Calculated properties

Calculations on tetragonal Cd1 Ge1 In2 N4 (space group I-42m, tetragonal) with HSE06 yield a theoretical E_g of 1.15 eV.